Compound  Space group  Theory  Result
MnH3BO4  #4  PBE  magnetic moment per atom 0.00 μ_B/atom
MnTiLiH6  #216  PBEsol  cell volume per atom 6.1 Å³/atom
CaSr2F6  #151  DD-r²SCANH with spin-orbit coupling  computed bandgap 12.41 eV
chloryl fluoride  #14  r²SCAN+rVV10  enthalpy of formation -0.32 eV/atom